DFT results

DFT (r2SCAN) gives V_O defect in amorphous In-Ta oxide, In/Ta = 5/1 (mean over sites) (remark: a learned potential made the glass; not checked against measurements; the RPA puts such levels lower in energy; single trapped electrons weren't searched, and may be lower in hybrids; at some sites another trap is over 1 eV lower) a +2/0 transition level below the conduction band, with both charges kept at one site of -0.15 eV.
DD-PBE0 predicts that self-trapped holes (a peroxide at charge +2) in amorphous In-Ga oxide (In:Ga = 1:5) (on atoms within a few Å of an O site at the top of the valence band, originally bonded to Ga at 1.77 Å, Ga at 1.78 Å) (remark: a learned potential made the glass; not checked against measurements, and a related check on crystals missed; a single hole may be bound too weakly; one site in one model) has a transition level ε(2+/+) measured down from the CBM of 2.26 eV, a transition level ε(+/0) measured down from the CBM of 2.81 eV, a transition level ε(2+/+) measured from the VBM of 2.04 eV and a transition level ε(+/0) measured from the VBM of 1.49 eV.
HISS gives interstitial H in amorphous In-Ga-Zn oxide (In:Ga:Zn = 3:1:2) (168-atom sample no. 2) (remark: a learned potential made the glass; not checked against measurements) a position of the (+1/-1) defect level below the bottom of the conduction band (energetically most favourable site for each charge, hydride centres only at -1) of -0.61 eV and a CTL (+1/-1) depth from the CBM, most stable site at each charge of -0.59 eV.
DD-PBE0 predicts that F_O in low-density a-InGaZnO<sub>4</sub> (4.75 g/cm³) (at an O site originally bonded to Ga at 1.88 Å, In at 2.10 Å, In at 2.22 Å, Zn at 2.47 Å) (remark: a learned potential made the glass; not checked against measurements; one site in one model; may include the glass's own relaxation; includes a lasting rearrangement of the glass; a lower form of another sort isn't counted) has a transition level ε(+/-) measured down from the CBM of 0.57 eV.
DD-PBE0 gives interstitial H in amorphous In2O3 (in cells of 150 atoms) (150-atom sample no. 4) (remark: a learned potential made the glass; not checked against measurements) a position of the (+1/-1) defect level below the bottom of the conduction band (energetically most favourable site for each charge, hydride centres only at -1) of -1.31 eV and a CTL (+1/-1) depth from the CBM, most stable site at each charge of -0.73 eV.
HISS predicts that interstitial oxygen in amorphous indium gallium zinc oxide (In:Ga:Zn = 2:3:1) (at a site where it rests at charge 0 as a peroxide ion, with O bonded to Ga at 2.09 Å, In at 2.26 Å, In at 2.42 Å, and O bonded to In at 2.18 Å, In at 2.28 Å) (remark: a learned potential made the glass; not checked against measurements, and a related check on crystals missed; one site in one model; includes a lasting rearrangement of the glass) has a transition level ε(0/2-) measured down from the CBM of 1.79 eV and a transition level ε(0/2-) measured from the VBM of 1.99 eV.
DD-RSH-CAM gives Hf on Li's site in ferroelectric LiTaO3 [R3c] (remark: spin-orbit coupling matters here, and is left out; less sure for a partly filled d or f shell) a transition level ε(3+/2+) measured down from the CBM of 0.56 eV.
HSE06 (relaxed in HSE06) predicts that H_i in a-In-W-O (In:W = 14:1) (156-atom sample no. 6) (remark: a learned potential made the glass; not checked against measurements; the RPA puts such levels lower in energy) has a position of the (+1/-1) defect level below the bottom of the conduction band (energetically most favourable site for each charge, hydride centres only at -1) of -1.19 eV and a CTL (+1/-1) depth from the CBM, most stable site at each charge of -0.93 eV.
DFT (r2SCAN) predicts that H_i in a-In-Nb-O (In:Nb = 5:1) (mean over sites) (remark: a learned potential made the glass; not checked against measurements; the RPA puts such levels lower in energy; single trapped electrons weren't searched, and may be lower in hybrids) has a charge transition level ε(+1/-1) below the CBM with the -1 state restricted to the hydride of -0.94 eV.
hybrid DFT (HSE06) gives Be incorporated on the Pb sublattice in antiferroelectric PbZrO<sub>3</sub> (on the 4g site with 4 O neighbours at a mean 2.50 Å) (remark: a charge may not be stable; a lower state may be missing; the host's gap is unsure) a transition level ε(0/2-) measured down from the CBM of 0.20 eV.
DFT (r2SCAN) predicts that an H interstitial in amorphous In-Ga-Sn-Zn-O with atomic ratio In:Ga:Sn:Zn = 2:1:1:2 (145-atom sample no. 6) (remark: a learned potential made the glass; not checked against measurements; the RPA puts such levels lower in energy) has a position of the (+1/-1) defect level below the bottom of the conduction band (energetically most favourable site for each charge, hydride centres only at -1) of -1.33 eV.
HSE06 (relaxed in HSE06) gives interstitial H in amorphous In-Al oxide (In:Al = 2:1) (mean over sites) (remark: a learned potential made the glass; not checked against measurements; the RPA puts such levels lower in energy) a charge transition level ε(+1/-1) below the CBM with the -1 state restricted to the hydride of -0.75 eV.